First-principles data

## B-doped (112̄4)[11̄00] symmetric tilt grain boundary in hcp Ru, interstitial, 1.55 solute atoms per nm²
LAK + Landauer transport results
remark: the same calculation in r2SCAN missed its lab check on pure metals' clean boundaries; may not be converged
additional specific resistance due to the solute: -0.045 fΩ m²
resistance–area product (RA): 0.704 fΩ m²
average electron reflection coefficient: 55.5 %
area-normalized Landauer conductance: 0.7875 ×10¹⁵ S/m²

## C interstitial at an asymmetric CSL boundary in bcc Mo, Σ = 17, θ = 61.9°, boundary planes (1 5̄ 5)/(7̄ 1̄ 1), site ranked 41 of 64 from the most stable by a learned potential, 0.71 solute atoms per nm²
r²SCAN + Landauer transport results
remark: this method missed its lab check on pure metals' clean boundaries; may depend on the cell's size
additional specific resistance due to the solute: 0.044 fΩ m²
resistance–area product (RA): 0.996 fΩ m²
mean electron reflectance with the (1 5̄ 5) grain as the incident side: 53.2 %
mean electron reflectance with the (7̄ 1̄ 1) grain as the incident side: 55.8 %
area-normalized Landauer conductance: 0.5473 ×10¹⁵ S/m²